Within r2SCAN+rVV10, the etch step ClF3(g) → ClF (near the surface, with no covalent bond to it) + 2 F (together on the site's own Si), with the surface's Si-Si (the named bond) parted (the first reaction of ClF3 near the Si-Si back bond of (*Si)3SiF) on Si(111) with one F on each top Si atom (1.15 nm² supercell) is found to have a zero-point correction to the adsorption energy before reaction of 0.02 eV and a zero-point correction to the reaction energy (from the separated reactants to the product) of -0.02 eV.
Within r2SCAN+rVV10, the reaction H2(g) + Cl* → H* + HCl(g) (exchange with a surface group; the two bonds swap partners) at a surface C atom at a step's edge on bilayer-stepped 4H-SiC(0001), otherwise H-saturated (neighbouring C site occupied by H, cell area 2.62 nm²) is found to have a zero-point correction to the adsorption energy before reaction of 0.05 eV.
The reaction O-SiH2(NEt2)* + H → O-SiH(NEt2)* + H2 (hydrogen abstraction by a radical; following O-H* + SiH2(NEt2)2 → O-SiH2(NEt2)* + HNEt2; the grafted Si is bonded to one O of the surface) on α-cristobalite SiO2(101) with 4.9 single silanols per nm² (1.63 nm² cell) was studied in r2SCAN+rVV10, where its zero-point correction to the adsorption energy before reaction equals 0.03 eV and its zero-point correction to the reaction energy (from the separated reactants to the separated products) equals 0.02 eV.